{"formula": "Al on Si's site with added H near the interface of SiO2 on Si(001)", "case": "3.6 Å into the Si from interface 1", "xc": "HISS", "remark": "one site in one model; not checked against measurements", "energy gain on capture of a free H atom (positive if bound) without change of the charge state 0 [eV]": 2.73, "energy gained on binding a free hydrogen atom when the Fermi level lies at the valence band maximum of silicon [eV]": 2.73, "E_bind (isolated H atom reference, E_F = E_V + E_g/2 of Si, > 0 if bound) [eV]": 2.19, "binding energy relative to an isolated H atom with the Fermi level at the Si conduction band minimum (positive = bound) [eV]": 1.48}
{"formula": "selenium-doped 2H-MoTe2 (P63/mmc) at a doping level of 5.4×10²⁰ atoms/cm³ (2.08% Te-site substitution)", "case": "bulk layered material, ordered neutral dopants, lattice constants fixed at pristine r2SCAN+rVV10 values, SOC neglected", "xc": "LAK on r2SCAN+rVV10 geometries", "remark": "not checked against measurements", "rms electron–impurity matrix element times supercell volume at momentum transfer 0.59 Å⁻¹, 0.02 eV from the band edge [eV Å³]": 6}
{"formula": "gas-phase abstraction MoO2(acac)2 + OH → MoO2(CH3C(O)CHC(CH2)O)(acac) + H2O", "case": "acac: acetylacetonate", "xc": "transition-state theory with Eckart tunneling on ωB97M-V//ωB97X-D3(BJ)", "remark": "not checked against measurements; overstated, as the saddle lies below the reactants", "log10 of the reaction efficiency k/k_coll at 100 °C in the high-pressure limit": -3.5, "log10 of the reaction efficiency k/k_coll at 200 °C in the high-pressure limit": -3.7, "log10 of the reaction efficiency k/k_coll at 300 °C in the high-pressure limit": -3.8, "log10 of the reaction efficiency k/k_coll at 400 °C in the high-pressure limit": -3.8}
{"formula": "Ga-Zn-O in the amorphous phase (Ga:Zn at. ratio 5:1)", "case": "Ga atom (bonded to 5 O at 1.87 to 2.07 Å), defect-free quenched configuration #4", "xc": "HSE06 on r2SCAN geometries", "remark": "such values missed their lab check; a learned potential made the glass", "⁷¹Ga NMR quadrupolar coupling parameter C_Q [MHz]": -21.4}
{"formula": "Ga-Zn-O in the amorphous phase (Ga:Zn at. ratio 1:5)", "case": "O atom (bonded to 2 Ga and 1 Zn; 2.72 Å from the defect) at an O vacancy holding one H (charge -1; as H on metal; the missing O was bonded to 2 Ga and 1 Zn; nearest metals Ga at 1.4 Å, Ga at 1.6 Å, Zn at 1.7 Å, Zn at 3.2 Å and Zn at 3.3 Å)", "xc": "HSE06 on r2SCAN geometries", "remark": "such values missed their lab check; a learned potential made the glass; it may ionize in a larger cell; metals trap two of the electrons, and in HSE06 such forms are almost never as stable as charge +1", "electric quadrupole coupling constant C_Q of the O-17 nucleus [MHz]": 5.20}
{"formula": "reaction Ti(CH3)Cp2* → Ti(CH3)(Cp)* + (Cp)* on Si-terminated C49-TiSi2(021) (axes a < c < b)", "xc": "rev-vdW-DF2", "remark": "this method missed its lab check; DFT didn't follow the whole path", "E_a from the adsorbed reactant [eV]": 0.94}
{"formula": "bare ZnO(10-10) in the wurtzite structure", "case": "ordered monolayer of the carboxylic acid C13H26O2 (R-COOH → RCOO* + H*, R = dodecyl, H* on a surface anion), 3.98 × 10¹⁴ molecules/cm², 2 per cell", "xc": "BEEF-vdW on rev-vdW-DF2 geometries", "remark": "this kind of calculation missed its lab check; such changes were mostly too negative", "work function change upon coating (vacuum level shift, no band bending) [eV]": -0.51}
{"formula": "Mo2C", "sg": "Pbcn, No. 60", "case": "oxygen interstitial migration", "xc": "r2SCAN+rVV10 on rescaled r2SCAN geometries", "remark": "not checked against measurements; the lowest interstitial has a host atom off its site, which may take a high barrier to reach; in the undisturbed crystal it would dissolve less, bind to vacancies more strongly and perhaps move faster; reaching this path from the most stable site may cost more", "activation energy for migration along [001] neglecting zero-point energy [eV]": 0.84, "diffusion barrier along [001] with r2SCAN zero-point correction [eV]": 0.79}
{"formula": "amorphous Ga-Zn oxide (Ga:Zn = 1:2)", "case": "O atom (of a hydroxyl; neighbours Zn at 2.08 Å (which has 4 O), Zn at 2.21 Å (3 O), Zn at 2.24 Å (5 O); H at 0.969 Å; 0.97 Å from the defect) at interstitial H (charge -1; as a hydroxyl; nearest metals Zn at 2.3 Å, Zn at 2.4 Å, Zn at 2.6 Å, Zn at 2.7 Å and Ga at 3.0 Å)", "xc": "r2SCAN ΔSCF", "remark": "a learned potential made the glass; metals trap two of the electrons, and in HSE06 such forms are almost never as stable as charge +1; includes a lasting rearrangement of the glass; without the cell's charged background, about 0.2 eV higher per unit of positive charge", "E_B(O 1s) − ⟨E_B(O 1s, defect-free film)⟩ [eV]": 0.62}
{"formula": "clean monoclinic HfO2(-111) surface", "case": "surface Hf atom (bonded to 5 O, and to N of the adsorbate; 1.1 Å below the adsorbate-free surface's top heavy atom) beside the adsorbed product of the step Hf(NMe2)3* → Hf(NMe2)2* + NMe2* (earlier: Hf(NMe2)4 dissociates at its bond to NMe2), adsorbed at a surface density of 0.76 × 10¹⁴ per cm²", "xc": "r2SCAN ΔSCF on r2SCAN+rVV10 geometries", "remark": "its lab check passed, but had no case like this; its calibration, in a metal, may not carry over; the product may have lower forms; less sure for a transition metal in a compound", "Hf 4f7/2 BE (vs. E_vac of the adsorbate-free surface, one-point calibration to experiment) [eV]": 21.54}
{"formula": "the gas-phase reaction Mo(cyclo[CH2CHCHCHCHCHCH])(CO)2 + Si(OH)3(Si(OH)3) → Mo(cyclo[CH2CHCHCHCHCHCH])(Si(OH)3)2(CO)2", "case": "second reactant: a molecular model of an oxygen vacancy, which is an Si-Si bond; surface modeled: silica", "xc": "r2SCAN-D4//ωB97X-D3(BJ)", "remark": "not checked against measurements", "ΔH of reaction at 298 K [kJ mol⁻¹]": -154.4}
{"formula": "α-cristobalite SiO2(101) with 4.9 single silanols per nm²", "case": "band of the O-H stretch of weakly hydrogen-bonded OH bonded to Si (the lower in wavenumber of 2 such; one mode per cell) at the reacting site before the step O-H* + Hf(MeCp)2Me(OMe) → O-Hf(MeCp)2Me* + MeOH, 1.6 nm² cell", "xc": "r2SCAN+rVV10", "mean bond distance of the stretching bonds [Å]": 0.968, "Cartesian force constant of the bonded pair projected onto the bond axis [eV/Å²]": 47.1, "HB length (H...O) [Å]": 2.29}
{"formula": "unsupported 12-cation-layer (011) slab cleaved from ferroelectric o-ZrO2 (Pca21)", "case": "polar axis: c, supercell: 1×2, negative-to-positive face transfer: 1 O²⁻ per 76 Å²", "xc": "r2SCAN on r2SCAN+rVV10 geometries", "remark": "not checked against measurements; the bare film is only metastable", "energy change relative to the bare film per pair of surface charges added (negative = favorable) [eV]": -3.237}
{"formula": "Co", "sg": "Fm-3m, No. 225", "case": "freestanding [100]-oriented nanowire, 1 nm in diameter,, longitudinal transport at 300 K, 26 atoms per period", "xc": "PBEsol", "remark": "not checked against measurements; a lower magnetic state may have been missed", "ballistic conductance [G₀]": 12.3, "Sharvin conductance per unit area [×10¹⁵ S/m²]": 1.23, "ratio of ballistic conductance per cross-sectional area to that of the bulk": 0.703, "σ/σ_bulk in the constant relaxation time approximation with τ = τ_bulk": 0.689, "majority-spin ballistic conductance fraction G_maj/(G_maj + G_min) [%]": 44}
{"formula": "rutile TiO2, clean (110) surface", "case": "ordered monolayer of the carboxylic acid C13H26O2 (R-COOH → RCOO* + H*, R = dodecyl, H* on a surface anion), 2.61 × 10¹⁴ molecules/cm², 1 per cell", "xc": "BEEF-vdW on rev-vdW-DF2 geometries", "remark": "this kind of calculation missed its lab check; sensitive to the slab's thickness; such changes were mostly too negative", "work function change upon coating (vacuum level shift, no band bending) [eV]": -1.38}
{"formula": "Ir-site Mo at the [1-10] symmetric tilt Σ3 (112) grain boundary in CsCl-type IrAl", "case": "Γ = 1/0.88 atoms/nm²", "xc": "PBEsol", "remark": "not checked against measurements", "E_seg at the most stable segregation site, relative to a substitutional site in bulk IrAl (negative if bound) [eV]": 0.13}